Computed values

SevenNet-l3i5 (machine-learned potential) predicts that Nb₄LiNaO₁₀ (C2/m) (remark: doubtful: the cell and its end members may not have kept one structure) has a NaNb₂O₅–LiNb₂O₅ mixing energy (Cmmm endmembers as reference) of -1.189 meV atom⁻¹.